DFT results

r²SCAN+rVV10 run on CdSe (P63mc, hexagonal) finished: F_vib(50 K) = 21 meV/atom, F_vib(100 K) = 14 meV/atom, F_vib(200 K) = -15 meV/atom, F_vib(298 K) = -55 meV/atom, F_vib(600 K) = -220 meV/atom, F_vib(1000 K) = -500 meV/atom
r2SCAN run on Gd2W2O9 (P-1, triclinic) finished: F_vib(50 K) = 68 meV/atom, F_vib(100 K) = 66 meV/atom, F_vib(200 K) = 55 meV/atom, F_vib(298 K) = 37 meV/atom, F_vib(600 K) = -54 meV/atom, F_vib(1000 K) = -229 meV/atom
r2SCAN run on epsilon-Cu3Sn (Pmmn, orthorhombic) finished: F_vib(50 K) = 24 meV/atom, F_vib(100 K) = 19 meV/atom, F_vib(200 K) = -4 meV/atom, F_vib(298 K) = -38 meV/atom, F_vib(600 K) = -188 meV/atom, F_vib(1000 K) = -446 meV/atom
r²SCAN+rVV10 run on Ca2SnS4 (Pnma) finished: F_vib(50 K) = 37 meV/atom, F_vib(100 K) = 33 meV/atom, F_vib(200 K) = 17 meV/atom, F_vib(298 K) = -10 meV/atom, F_vib(600 K) = -135 meV/atom, F_vib(1000 K) = -359 meV/atom
r²SCAN+rVV10 run on K2NiAs2 (Cmcm, orthorhombic) finished: F_vib(50 K) = 24 meV/atom, F_vib(100 K) = 19 meV/atom, F_vib(200 K) = -6 meV/atom, F_vib(298 K) = -41 meV/atom, F_vib(600 K) = -195 meV/atom, F_vib(1000 K) = -457 meV/atom
r2SCAN run on La2ScGaO6 (P21/c, monoclinic) finished: F_vib(50 K) = 58 meV/atom, F_vib(100 K) = 57 meV/atom, F_vib(200 K) = 46 meV/atom, F_vib(298 K) = 28 meV/atom, F_vib(600 K) = -65 meV/atom, F_vib(1000 K) = -245 meV/atom
r²SCAN+U run on Rb2CrF6 (Fm-3m, cubic) finished: F_vib(50 K) = 45 meV/atom, F_vib(100 K) = 40 meV/atom, F_vib(200 K) = 22 meV/atom, F_vib(298 K) = -6 meV/atom, F_vib(600 K) = -131 meV/atom, F_vib(1000 K) = -355 meV/atom
r2SCAN run on YNbO4 (I41/amd, tetragonal) finished: F_vib(50 K) = 65 meV/atom, F_vib(100 K) = 63 meV/atom, F_vib(200 K) = 52 meV/atom, F_vib(298 K) = 33 meV/atom, F_vib(600 K) = -61 meV/atom, F_vib(1000 K) = -241 meV/atom
r²SCAN+U+rVV10 run on Cs3Cr2Br9 (P63/mmc, hexagonal) finished: F_vib(50 K) = 19 meV/atom, F_vib(100 K) = 11 meV/atom, F_vib(200 K) = -19 meV/atom, F_vib(298 K) = -61 meV/atom, F_vib(600 K) = -233 meV/atom, F_vib(1000 K) = -521 meV/atom
r2SCAN run on K3Ta3O6(BO3)2 (P-62m) finished: F_vib(50 K) = 76 meV/atom, F_vib(100 K) = 74 meV/atom, F_vib(200 K) = 63 meV/atom, F_vib(298 K) = 45 meV/atom, F_vib(600 K) = -46 meV/atom, F_vib(1000 K) = -219 meV/atom
r2SCAN run on Sr2Cu2ZnO2Se2 (I4/mmm, tetragonal) finished: F_vib(50 K) = 32 meV/atom, F_vib(100 K) = 27 meV/atom, F_vib(200 K) = 6 meV/atom, F_vib(298 K) = -26 meV/atom, F_vib(600 K) = -165 meV/atom, F_vib(1000 K) = -408 meV/atom
r2SCAN run on ZnGaON (Pmc21, orthorhombic) finished: F_vib(50 K) = 67 meV/atom, F_vib(100 K) = 66 meV/atom, F_vib(200 K) = 57 meV/atom, F_vib(298 K) = 40 meV/atom, F_vib(600 K) = -46 meV/atom, F_vib(1000 K) = -215 meV/atom
r2SCAN run on Mn2Fe3Al3 (Immm, orthorhombic) finished: F_vib(50 K) = 43 meV/atom, F_vib(100 K) = 42 meV/atom, F_vib(200 K) = 30 meV/atom, F_vib(298 K) = 8 meV/atom, F_vib(600 K) = -99 meV/atom, F_vib(1000 K) = -299 meV/atom
r2SCAN run on LiNd2OsO6 (P21/c) finished: F_vib(50 K) = 62 meV/atom, F_vib(100 K) = 60 meV/atom, F_vib(200 K) = 50 meV/atom, F_vib(298 K) = 32 meV/atom, F_vib(600 K) = -59 meV/atom, F_vib(1000 K) = -237 meV/atom
r²SCAN+rVV10 run on Bi6MnTe10 (R-3m, rhombohedral) finished: F_vib(50 K) = 14 meV/atom, F_vib(100 K) = 5 meV/atom, F_vib(200 K) = -29 meV/atom, F_vib(298 K) = -75 meV/atom, F_vib(600 K) = -261 meV/atom, F_vib(1000 K) = -567 meV/atom
r2SCAN run on Sr2CaPtO6 (P21/c) finished: F_vib(50 K) = 56 meV/atom, F_vib(100 K) = 54 meV/atom, F_vib(200 K) = 42 meV/atom, F_vib(298 K) = 21 meV/atom, F_vib(600 K) = -79 meV/atom, F_vib(1000 K) = -268 meV/atom